Computed values

HSE06 gives ordered Ti0.25Zr0.75O2 [I4/mmm] (under an applied pressure of 2 GPa) a calculated E_gap of 3.34 eV.

PBE gives Ga2Cu [Fm-3m] a calculated E_gap of 0.00 eV.

HSE06@PBE gives Zr2N2O [I4/mmm] a calculated E_gap of 2.86 eV.

HSEsol gives ordered CuMgAs0.25P0.75 [P-43m] a calculated E_gap of 1.21 eV.

Measurements on unstrained BaTiO3 (tetragonal, P4mm) find a band gap of 3.2 eV (approximate). PBEsol predicts that tetragonal barium titanium oxide [P4mm] (+2.4% [110] uniaxial strain) has a calculated E_gap of 1.72 eV.

PBEsol gives RuIrCo2 [C2/m] (+1.6% [010] uniaxial strain) a calculated E_gap of 0.00 eV.

In the lab, unstrained Al2Cu (Al2Cu type, I4/mcm) shows a band gap of 0 eV (a metal, no gap). PBEsol gives Al2Cu [P-3m1] (biaxial ε_∥ = +1%, (0001) plane) a calculated E_gap of 0.00 eV.

MS2 predicts that In2AlAs3 [Pm] (+2.4% [100] uniaxial strain) has a calculated E_gap of 0.53 eV.

HSE06@PBE predicts that ordered Ge0.25Si0.75O2 [C2] (-0.5% [010] uniaxial strain) has a calculated E_gap of 6.74 eV.

HSE06 gives OsSbSe [P21/c] (biaxial ε_∥ = +0.8%, (001) plane) a calculated E_gap of 1.84 eV.

PBE+SOC predicts that MoSi [Cmmm] has a calculated E_gap of 0.00 eV.

AM05 predicts that In5N2As3 [C2] (biaxial ε_∥ = -0.5%, (001) plane) has a calculated E_gap of 0.00 eV.